Task: estimate the r²SCAN with HSE06 band edges result for a MgEr contact to InAlP2(110) (remark: this method failed its lab check; 4f levels left out).
Answer: Schottky barrier height for electrons 0.96 eV and Schottky barrier height for holes 1.27 eV

Task: estimate the r²SCAN+rVV10 with HSE06 band edges result for a SrSn(010) (Cmcm)/Sc2O2S(0001) (P63/mmc) stack (remark: this method failed a lab check: a barrier's change between two metals on one substrate).
Answer: Schottky barrier height for electrons 0.34 eV and Schottky barrier height for holes 2.90 eV